Calculated properties

At the HSE06+D3(BJ) level, Cl substituting for Se (site 3 of 5) in Hf2Pt2Se5Te3 (Pm) (1 in 10) shows a D(E) averaged from about 0.4 eV below to about 0.4 eV above E_F of 0.144 states/eV per atom.

According to sX-LDA, the (101̄0) surface of potassium bismuth disulfide (P3̄m1) (slab thickness = 14.0 Å) has an electron affinity (EA) of 3.68 eV.